Calculated properties

the surface reaction MoF3_ads → MoF2_ads + F_ads on single-crystal Mo(321) was studied in harmonic transition-state theory on r²SCAN+rVV10//rev-vdW-DF2 (remark: the same calculation in rev-vdW-DF2 missed its lab check on barriers), where its log₁₀ of the forward rate constant k_f (s⁻¹) at 200 °C equals 11.8, its log₁₀ of the forward rate constant k_f (s⁻¹) at 300 °C equals 12.0, its log₁₀ of the forward rate constant k_f (s⁻¹) at 400 °C equals 12.2 and its lg(k_rev/s⁻¹) at 300 °C, site-normalised, unit coverages equals 5.5.
the reaction CH2CHCHCO* + O* → CHCHCHCO* + OH* on the Rh(111) surface was studied in harmonic transition-state theory on r²SCAN+rVV10//rev-vdW-DF2 (remark: the same calculation in rev-vdW-DF2 missed its lab check on barriers; the slab's lower magnetic state isn't used), where its log10 of the site-normalized forward rate constant in s⁻¹ at unit coverages, 200 °C equals -2.8, its log10 of the site-normalized forward rate constant in s⁻¹ at unit coverages, 300 °C equals 0.0, its log10 of the site-normalized forward rate constant in s⁻¹ at unit coverages, 400 °C equals 2.0 and its lg(k_rev/s⁻¹) at 300 °C, site-normalised, unit coverages equals 1.2.
the reaction Co(iPr-dad)* → Co(CH3CH(CH3)NCHCNCH(CH3)CH3)* + H* on Co/Si-terminated CoSi(100) (iPr-dad: 1,4-diisopropyl-1,4-diazabutadiene) was studied in harmonic transition-state theory on r²SCAN+rVV10//rev-vdW-DF2 (remark: the same calculation in rev-vdW-DF2 missed its lab check on barriers; the energy of spin polarization is rev-vdW-DF2's; the program warned about an electronic state; the slab's lower magnetic state isn't used), where its log₁₀ of the forward rate constant k_f (s⁻¹) at 200 °C equals 9.1, its log₁₀ of the forward rate constant k_f (s⁻¹) at 300 °C equals 10.0, its log₁₀ of the forward rate constant k_f (s⁻¹) at 400 °C equals 10.6 and its lg(k_rev/s⁻¹) at 300 °C, site-normalised, unit coverages equals 7.2.
the reaction Ru(EtCp)(dmpd)* + H* → Ru(dmpd)* + EtCpH* on Ru(10-15) (EtCpH: 1-ethylcyclopentadiene, dmpd: 2,4-dimethylpentadienyl) was studied in harmonic transition-state theory on r²SCAN+rVV10//rev-vdW-DF2 (remark: the same calculation in rev-vdW-DF2 missed its lab check on barriers; the path may rise further; the barrier may be far too high, as the path may not begin at the reactant's lowest pose; only an estimate, as no saddle converged), where its log10 of the site-normalized forward rate constant in s⁻¹ at unit coverages, 200 °C equals -6.8, its log10 of the site-normalized forward rate constant in s⁻¹ at unit coverages, 300 °C equals -3.3, its log10 of the site-normalized forward rate constant in s⁻¹ at unit coverages, 400 °C equals -0.9 and its lg(k_rev/s⁻¹) at 300 °C, site-normalised, unit coverages equals -15.0.
the elementary step Ir(CH2CHCH2)(CO)3* + * → Ir(CO)3* + CH2CHCH2* on Ir(111) was studied in harmonic transition-state theory on RPBE//rev-vdW-DF2 (remark: a bond is so stretched that an adsorbate may be little more than its pieces; a ligand is bound by another atom than usual; it probably has a faster way to split), where its log₁₀ of the forward rate constant k_f (s⁻¹) at 200 °C equals 2.4, its log₁₀ of the forward rate constant k_f (s⁻¹) at 300 °C equals 4.1 and its log₁₀ of the forward rate constant k_f (s⁻¹) at 400 °C equals 5.2.
Within harmonic transition-state theory on optB88-vdW//rev-vdW-DF2, the reaction SiCl2F* → SiCl2* + F* on Si-terminated NbSi2(10-12) (remark: the same calculation in rev-vdW-DF2 missed its lab check on barriers; the saddle has no imaginary mode on a rigid slab) is found to have a log₁₀ of the forward rate constant k_f (s⁻¹) at 200 °C of 9.6, a log₁₀ of the forward rate constant k_f (s⁻¹) at 300 °C of 10.1, a log₁₀ of the forward rate constant k_f (s⁻¹) at 400 °C of 10.5 and a lg(k_rev/s⁻¹) at 300 °C, site-normalised, unit coverages of 11.3.
the surface reaction CHCHO_ads → C2H2_ads + O_ads on single-crystal Ni(111) was studied in harmonic transition-state theory on rev-vdW-DF2 (remark: this method missed its lab check on barriers), where its log₁₀ of the forward rate constant k_f (s⁻¹) at 200 °C equals 3.0, its log₁₀ of the forward rate constant k_f (s⁻¹) at 300 °C equals 4.7, its log₁₀ of the forward rate constant k_f (s⁻¹) at 400 °C equals 5.8 and its lg(k_rev/s⁻¹) at 300 °C, site-normalised, unit coverages equals -1.6.
the reaction Ti(N(CH3)2)2* → Ti(N(CH3)2)* + N(CH3)2* on Si/Ti-terminated C54-TiSi2(131) (axes a < b < c) was studied in harmonic transition-state theory on r²SCAN+rVV10//rev-vdW-DF2 (remark: the same calculation in rev-vdW-DF2 missed its lab check on barriers), where its log₁₀ of the forward rate constant k_f (s⁻¹) at 200 °C equals -7.6, its log₁₀ of the forward rate constant k_f (s⁻¹) at 300 °C equals -4.0, its log₁₀ of the forward rate constant k_f (s⁻¹) at 400 °C equals -1.5 and its lg(k_rev/s⁻¹) at 300 °C, site-normalised, unit coverages equals 5.8.